- monoclinic Ni1 Pd1 Pt2 Si4 (Pm), +1% isotropic strain within the (001) plane: DFT (PBEsol) largest Si–ligand distance in the first coordination shell 2.735 angstrom, strain perpendicular to the (001) plane -0.997 %
- SnSiO4 (P2), -3% uniaxial strain along [010]: DFT (PBEsol) largest Si–ligand distance in the first coordination shell 1.648 angstrom, mean transverse strain ε$_{trans}$ 0.596 %
- monoclinic C3 Si5 (Pm), [100] axis strained uniaxially by -1%: DFT (r2SCAN) largest Si–ligand distance in the first coordination shell 2.024 angstrom, mean transverse strain ε$_{trans}$ 0.180 %
- orthorhombic Co1 Pt1 Si2 (Pmc2$_1$): DFT (PBEsol) largest Si–ligand distance in the first coordination shell 2.714 angstrom
- TiSi (Cmmm): DFT (PBEsol) largest Si–ligand distance in the first coordination shell 2.800 angstrom
- CoNi3Si8 (C2/m), +0.75% biaxial strain in the (010) plane: DFT (PBE) largest Si–ligand distance in the first coordination shell 2.716 angstrom, strain perpendicular to the (010) plane -0.564 %
- orthorhombic silicon diselenide, -0.5% isotropic strain within the (100) plane: r2SCAN+D3(BJ) largest Si–ligand distance in the first coordination shell 2.279 angstrom, strain perpendicular to the (100) plane 0.284 %
- triclinic Ge1 O8 Si2 Ti1 (P$\bar{1}$), P = 12 GPa: DFT (r2SCAN) largest Si–ligand distance in the first coordination shell 1.808 angstrom, volumetric change -3.975 %
- calcio-olivine (dicalcium silicate), +1% isotropic strain within the (100) plane: DFT (PBEsol) largest Si–ligand distance in the first coordination shell 1.667 angstrom, strain perpendicular to the (100) plane -1.038 %
- monoclinic Si1 Sn7 (Cm), -0.75% isotropic strain within the (001) plane: DFT (PBEsol) largest Si–ligand distance in the first coordination shell 2.671 angstrom, strain perpendicular to the (001) plane 0.612 %
- Co3NiSi8 (C2/m), +1% uniaxial strain along [100]: DFT (PBE) largest Si–ligand distance in the first coordination shell 2.360 angstrom, mean transverse strain ε$_{trans}$ -0.267 %
- monoclinic Ge2 N8 Si3 Sn1 (Pm), P = 10 GPa: DFT (r2SCAN) largest Si–ligand distance in the first coordination shell 1.780 angstrom, volumetric change -5.661 %
- orthorhombic nickel monosilicide (Pnma), P = 2 GPa: DFT (r2SCAN) largest Si–ligand distance in the first coordination shell 2.636 angstrom, volumetric change -1.101 %
- orthorhombic silica (C222$_1$), -1.5% isotropic strain within the (100) plane: DFT (r2SCAN) largest Si–ligand distance in the first coordination shell 1.616 angstrom, strain perpendicular to the (100) plane -0.725 %
- FeB-type hafnium monosilicide (Pnma): DFT (LDA) largest Si–ligand distance in the first coordination shell 2.852 angstrom
- GeSi7 (Cmm2): DFT (PBE) largest Si–ligand distance in the first coordination shell 2.454 angstrom